DFT results

With r2SCAN, we obtain for BAs [F-43m] (in shear on (111) along [11-2], other stresses relaxed) (remark: this method missed its lab check; another distortion may set in much earlier) an ideal shear strength (first peak of the true stress) of 21.1 GPa and a ratio of the ideal strength to the shear modulus of 0.172.

Calculations on the reaction HfCl4 → HfCl3* + Cl* at a full inhibitor layer of (dimethylamino)trimethylsilane (bound by SiMe3(NMe2) + H* → SiC3H9* + C2H7N; 3.4 per nm²) on amorphous InGaZnO4 with 6.9 OH per nm² (1.16 nm² cell, gas at 10 Pa) with transition-state theory on optB88-vdW//r²SCAN+rVV10 (remark: not checked against measurements; from a constrained structure, not a true saddle; one patch of a glass that a learned potential made; the product can fall back, so it assumes a further step that takes 1 s; the slab has a lower form; with estimated vibrations) yield a log10 of the net rate per site in s⁻¹, ignoring competing reactions (150 °C) of -22.4, a log10 of the net rate per site in s⁻¹, ignoring competing reactions (250 °C) of -20.8 and a log10 of the net rate per site in s⁻¹, ignoring competing reactions (350 °C) of -19.7.

With ωB97M-V//ωB97X-D3(BJ), we obtain for the gas-phase dissociation MoCl4(PMe3)⁺ → MoCl4 + PMe3⁺ (remark: not checked against measurements) a dissociation energy at 0 K of 1.06 eV.

With ωB97X-D3(BJ), we obtain for gaseous CdI2⁻ (doublet, anion of: cadmium diiodide) a Cd-I distance (center to ligand) of 2.779 Å and a I-Cd-I angle of 119 degrees.